With mBJ, we obtain for LaBiO3 [C2/m] a directional harmonic mean hole mass ⟨1/m_h*⟩⁻¹ of 2.683 m_0.

With DFT-PBEsol, we obtain for α-Ga₂O₃ [R3̄c, rhombohedral] ((101̄0) plane strained biaxially by -2.4%) (remark: doubtful) a directional harmonic mean hole mass ⟨1/m_h*⟩⁻¹ of 1.436 m_0.

With DFT-r2SCAN, we obtain for Sr₂TaNO₃ [Immm, orthorhombic] (remark: doubtful) a directional harmonic mean hole mass ⟨1/m_h*⟩⁻¹ of 0.362 m_0.

Calculations on SrTaCl₇ [P2₁/m, monoclinic] with DFT-r2SCAN yield a directional harmonic mean hole mass ⟨1/m_h*⟩⁻¹ of 1.834 m_0.

With DFT-r2SCAN, we obtain for Y3ScO6 [R-3] (remark: doubtful) a directional harmonic mean hole mass ⟨1/m_h*⟩⁻¹ of 1.556 m_0.

With mBEEF, we obtain for C24H14N2O2Se2 [P21/c] (remark: doubtful) a directional harmonic mean hole mass ⟨1/m_h*⟩⁻¹ of 4.833 m_0.

Calculations on Ag₄CdHgSn₂S₄Se₄ [P1, triclinic] (at p = 3 GPa) with DFT-PBEsol yield a directional harmonic mean hole mass ⟨1/m_h*⟩⁻¹ of 0.260 m_0.

With MS2, we obtain for SrCaHf2O6 [P4/mmm] (on the lattice of SrPbHf2O6) (remark: doubtful) a directional harmonic mean hole mass ⟨1/m_h*⟩⁻¹ of 1.277 m_0.

Calculations on In2S3 [R-3c] (+1.5% uniaxial strain along [0001]) with GLLB-SC yield a directional harmonic mean hole mass ⟨1/m_h*⟩⁻¹ of 0.746 m_0.

With DFT-PBEsol, we obtain for Cs₂Rb₂HgSb₂ [R3̄m, rhombohedral] (under biaxial strain of +2% in the (0001) plane, other dimensions fixed) a directional harmonic mean hole mass ⟨1/m_h*⟩⁻¹ of 1.145 m_0, a strain-induced change in total energy of 2.971 meV per atom and a mean biaxial stress (tension positive) of 0.463 GPa.

With BEEF-vdW, we obtain for Au₂HgSiS₃Se [Cm, monoclinic] (remark: doubtful: it relaxed to a cell whose proportions differ from the given one's by over 8%) a directional harmonic mean hole mass ⟨1/m_h*⟩⁻¹ of 0.539 m_0.

With DFT-PBEsol, we obtain for Zn₃Mg₃Se₂Te₄ [Cm, monoclinic] (constrained to the Cd₃Mg₃Se₂Te₄ lattice) a directional harmonic mean hole mass ⟨1/m_h*⟩⁻¹ of 0.293 m_0.